Computed values

* GaBaGe in P6_3/mmc, No. 194: r²SCAN E_form -0.65 eV/atom
* InLuN2 in R-3m, No. 166: HSE calculated E_g (direct) 2.81 eV
* Eu2Ba2Sb2O in I4/mmm, No. 139: r2SCAN+U, with Eu²⁺ and U = 5 eV r2SCAN+U band gap including 4f electrons 0.27 eV
* CsCl-type GaRh: r²SCAN density ρ 10.59 g/cc, energy relative to the most stable decomposition products -59 meV atom⁻¹, cohesive energy of the solid 4.87 eV/atom, N(E_F) 0.30 per eV per atom
* clinopyroxene CrNaGe2O6: r²SCAN (remark: the magnetic order is undecided) largest atomic magnetic moment 2.41 μ_B, volume magnetization μ_0M 0.31 T, min(E_non-FM) − E_FM 0.0 meV per magnetic atom
* Cd3Nb in Pm-3m, No. 221: r²SCAN density ρ 9.16 g/cc, energy relative to the most stable decomposition products 105 meV atom⁻¹, cohesive energy of the solid 2.31 eV/atom, N(E_F) 0.40 per eV per atom
* Pt4K2Si in I-4m2, No. 119: r²SCAN calculated VBM–CBM gap 0.00 eV
* GdAu2Zn in Fm-3m: r²SCAN average volume per atom 19.9 Å³ per atom